Calculated properties

When a C atom (in a molecule with no bond to the surface; bonded to 2 H, N and C; one of 2 alike) of intact adsorbed trimethyl(pyrrolidino)silane on hydroxylated α-Al2O3(0001), with 15.3 bridging OH per nm² (coverage 0.73 per nm²) is calculated with r2SCAN ΔSCF on r2SCAN+rVV10 geometries (remark: its lab check passed, but had no case like this), the binding energy Eb of the carbon 1s level with respect to the vacuum level of the surface without adsorbates (calibrated to one measured line) is 290.13 eV. We ran r2SCAN+rVV10//rev-vdW-DF2 on the reaction Ru(cyclo[CCHCHCHCHCH])(chd)* → Ru(chd)* + cyclo[CCHCHCHCHCH]* on Al/Ru-terminated RuAl(110) (chd: 1,3-cyclohexadiene) (remark: this method puts whole depositions too far uphill; an adsorbate's ring lies on the surface, and has nearly left its metal; the slab's lower magnetic state isn't used) and found that its energy change of the surface reaction, each species adsorbed on its own is 0.39 eV.